First-principles data

## ordered Hf0.6Zr0.4N (space group No. 12)
PET-OMAD-S (machine-learned potential) results
bulk elastic modulus: 256 GPa

## Y2SnTe4 (space group Cm)
PET-OMat-S (machine-learned potential) results
remark: without LO-TO splitting
highest optical phonon frequency at Γ: 172 cm⁻¹

## KOsAlH6 (space group No. 149)
PBEsol results
bulk elastic modulus: 49 GPa

## ZrIrGa5 (space group P4/mmm), -1% biaxial strain in the (001) plane
r2SCAN results
N(E) within ~0.2 eV of EF: 0.331 states/eV per atom
mean in-plane stress σ∥ (positive = tensile): -1.953 GPa